Simulation summary

Pt-site Zn in Fe4Ni3Pt (space group Cmmm) (1/4 substitution) was studied in MACE-MPA-0 (machine-learned potential), where its ΔE_sub equals 0.6 eV.

Au-site Cu (2-fold site) in Au2P3 (space group C2/m) (1/12 substitution) was studied in PET-MAD-S 1.6+D3(BJ) (machine-learned potential), where its ΔE_sub equals 0.2 eV.

Zn-site Ga in ordered Cd0.5Zn0.5S0.5Se0.5 (space group R3m) (1/7 substitution) was studied in PBE+D3 (remark: doubtful: it includes the strain energy of another functional's geometry), where its ΔE_sub equals 0.8 eV.

F substituting for O (site 1 of 8) in Zn2InAl3O8 (space group P1) (1 in 16) was studied in PBEsol, where its ΔE_sub equals 0.8 eV.

S-site P (site 5 of 6) in HfNbS6Sn (space group P3m1) (1/24 substitution) was studied in PET-OMat-S (machine-learned potential) (remark: doubtful: it includes the strain energy of another functional's geometry), where its ΔE_sub equals 1.2 eV.

Within PET-OMat-S (machine-learned potential), In-site Sn (next to 4 Sb) in As2BIn4Sb3 (space group Cm) (1/12 substitution) is found to have a ΔE_sub of 0.1 eV.

O-site Cl in thenardite (sodium sulfate) (1/16 substitution) was studied in r2SCAN, where its ΔE_sub equals 3.0 eV.

Within PBEsol, Sr substituting for Eu in EuB6 (space group Pm-3m) (1 in 4) is found to have a ΔE_sub of 0.3 eV.

Se-site Cl in zinc-blende beryllium selenide (space group F-43m) (1/27 substitution) was studied in PBEsol, where its ΔE_sub equals 1.6 eV.

Within PET-OMat-S (machine-learned potential), Zn-site Al (next to 3 S and 1 Te) in ordered ZnS0.5Te0.5 (space group R3m) (1/14 substitution) is found to have a ΔE_sub of 0.4 eV.

Within PBEsol, Ge-site Sb in chalcopyrite CaGeN2 (1/8 substitution) is found to have a ΔE_sub of 3.1 eV.

Within PET-OMAD-S (machine-learned potential), Cs-site Ba in ordered Cs0.25Rb0.75 (space group Fm-3m) (1/8 substitution) is found to have a ΔE_sub of 0.4 eV.

In-site Zn in AsBiGaIn (space group R3m) (1/7 substitution) was studied in r2SCAN, where its ΔE_sub equals 0.3 eV.

Within PET-OMat-S+D3(BJ) (machine-learned potential), Mo-site vanadium (next to 3 Se and 3 Te) in ordered MoSe1.5Te0.5 (space group P3m1) (1/8 substitution) is found to have a ΔE_sub of -0.1 eV.

Within PBE+D3(BJ), Si-site Ge (4-fold site) in O4Se2Si3 (space group C2) (1/9 substitution) (remark: doubtful: it includes the strain energy of another functional's geometry) is found to have a ΔE_sub of 1.8 eV.

C-site As in CFe2Li2S (space group P4mm) (1/4 substitution) was studied in LAK (remark: doubtful: it includes the strain energy of another functional's geometry), where its ΔE_sub equals -1.4 eV.